First-principles data

According to PBEsol, a triclinic copper tungstate(110) slab (10.3 Å film) (remark: not the ground state) has a largest on-site spin moment of 0.634 μ_B, a density of states within about 0.2 eV of the Fermi energy of 0.358 states/eV per atom and a spin polarisation near the Fermi level of -13.72 %.